Simulation summary

Formula  Symmetry  Case  Theory  Remark  Energy of substitution [eV]
GaTa₂C MAX phase  P6₃/mmc  sodium-for-tantalum substitution (NaTa), 1 in every 16 substituted  r²SCAN+SOC  -  2.4
Ta3Nb3AsP5  P1  Hf substituting for Ta (next to 4 As and 2 P), 1 in 12  HSE06  -  -0.3
CdGa5Al5O16  Cm  Zn substituting for Ga (site 3 of 4), 1 in 5  HSE06  doubtful: it includes the strain energy of another functional's geometry  3.5
Al₃Fe₂Si  Fd3̄m  copper-for-aluminum substitution (CuAl), 1 in every 12 substituted  r2SCAN  -  0.6
YTaGe  P4/nmm  Sb substituting for Ge, 1 in 8  rev-vdW-DF2  doubtful: it includes the strain energy of another functional's geometry  0.2
K2Pb2O3  I213  Sn substituting for Pb, 1 in 8  SCAN  doubtful: it includes the strain energy of another functional's geometry  -0.7
cubic Sc2O3  Ia-3  Br substituting for O, 1 in 24  HSE06  -  6.8
orthorhombic perovskite zinc metagermanate  -  platinum-for-germanium substitution (PtGe), 1 in every 8 substituted  HSE06  -  3.7
shcherbinaite (vanadium pentoxide)  -  scandium-for-vanadium substitution (Sc_V), 1 in every 8 substituted  PBEsol  doubtful: it relaxed to a cell whose proportions differ from the given one's by over 8%  1.6
Ge4SSe3  P21  Ag substituting for Ge (site 4 of 4), 1 in 16  LDA  doubtful: it includes the strain energy of another functional's geometry  0.8
Ga₃InN₂Sb₂  C2  zinc-for-indium substitution (ZnIn), 1 in every 4 substituted  PBEsol  -  0.2
ordered Cd₀.₂₅Zn₀.₇₅Se  P4̄m2  antimony-for-selenium substitution (SbSe) (next to 4 Zn), 1 in every 16 substituted  PET-OMat-S (machine-learned potential)  -  2.2